crystal & system & theory & remark & oxygen-17 quadrupolar coupling C_Q [MHz] & quadrupolar asymmetry parameter η_Q \\
\hline
a-InGaZnO4 & O atom (bonded to 1 In, 1 Ga and 2 Zn; 2.62 Å from the defect) at an O vacancy holding one H (charge +1; as H on metal; the missing O was bonded to 1 In and 3 Zn; nearest metals Zn at 1.8 Å, Zn at 2.0 Å, In at 2.2 Å, Zn at 2.6 Å and Ga at 3.3 Å) & DFT (r2SCAN) & such values missed their lab check; a learned potential made the glass & 2.45 & 0.65 \\